Simulation summary

(2×1)-reconstructed Si(100) surface with each dimer atom capped by a single H, etch step (*Si)2(*SiH)Si• + SF4(g) → (*Si)2(*SiH)SiF + SF3(g) (the dangling bond taking F from SF4), 1.18 nm² supercell / r²SCAN+rVV10 / Si-F distance at the transition state (a bond that the reaction forms): 2.23 Å / F-S distance at the transition state (a bond that the reaction breaks): 1.86 Å / lower bound on the transition state's imaginary frequency: 290 cm-1